First-principles data

compound & symmetry & case & theory & strain-induced change in total energy [meV/atom] & uniaxial stress σ (positive in tension) [GPa] \\
\hline
Te₂SeSO₈ & Cm & ε_[010] = +1%, uniaxial & PET-OMat-S (machine-learned potential) & 0.970 & 1.916 \\